a-InGaZnO<sub>4</sub> at a low density of 5.53 g/cm³, O atom (bonded to 1 In, 1 Ga and 1 Zn; 2.82 Å from the defect) at an O vacancy holding two H (charge 0; as two H on metals; the missing O was bonded to 1 In, 1 Ga and 1 Zn; nearest metals Zn at 2.6 Å, In at 2.6 Å, Ga at 2.7 Å, Zn at 2.9 Å and Zn at 3.2 Å)
functional: DFT (r2SCAN)
remark: such values missed their lab check; a learned potential made the glass
NQCC C_Q for ¹⁷O: 4.84 MHz
EFG asymmetry parameter η: 0.43

gas-phase protolysis WH2Cp2 + HCOOH → WH2(HCOO)Cp + CpH
functional: transition-state theory with Eckart tunneling on PBE0-D3(BJ)//ωB97X-D3(BJ)
remark: the same calculation in ωB97M-V missed its lab check on rates
log10 of the high-pressure-limit rate constant (cm³ molecule⁻¹ s⁻¹) at 100 °C: -32.9
log10 of the high-pressure-limit rate constant (cm³ molecule⁻¹ s⁻¹) at 200 °C: -29.0
log10 of the high-pressure-limit rate constant (cm³ molecule⁻¹ s⁻¹) at 300 °C: -26.5
log10 of the high-pressure-limit rate constant (cm³ molecule⁻¹ s⁻¹) at 400 °C: -24.6

clean (100)-oriented TiN surface, reaction Hf(NMe2)4 → C8H23HfN4* + H* (by C-H scission, on the surface's metal atoms; Hf(NMe2)4 = tetrakis(dimethylamido)hafnium) at a full inhibitor layer of bis(dimethylamino)dimethylsilane (bound by SiMe2(NMe2)2 → SiC4H12N* + C2H6N*; 1.1 per nm²), less one molecule per cell,, supercell area 1.78 nm², p<sub>gas</sub> = 10 Pa
functional: transition-state theory on rev-vdW-DF2//r2SCAN+rVV10
remark: not checked against measurements; with estimated vibrations
E<sub>a</sub>(from adsorbed state, 250 °C) in the Arrhenius rate law: 2.43 eV
decadic logarithm of the rate coefficient in s⁻¹ for reaction out of the adsorbed state at 250 °C: -10.3
base-10 logarithm of the reactive sticking coefficient, 250 °C: -9.8

amorphous GaF3, reaction Ga* + 3 F* + 2 Al(CH3)3(g) → Ga vacancy + GaF(CH3)2(g) + 2 AlF(CH3)2(g) at a top Ga atom (originally bonded to 5 F), 1.39 nm² cell
functional: HSE06-D3(BJ)//r2SCAN+rVV10
remark: r2SCAN+rVV10 missed its lab check on which materials etch; one site of one small amorphous model
overall reaction energy per atom removed: 0.12 eV